Simulation summary

Q: What does HSE06, of the electrons alone, at long wavelengths give for LuVO<sub>4</sub> (lutetium vanadium oxide) (C2/m)?
A: The refractive index anisotropy (Δn) is 0.009 and the n is 1.868.